1. Cd₂SSe (R3̄m): LAK (remark: doubtful: it includes the strain energy of another functional's geometry) formation energy -0.68 eV per atom
2. Cr2CGe MAX phase (P63/mmc): DFT (r2SCAN) formation energy 0.06 eV per atom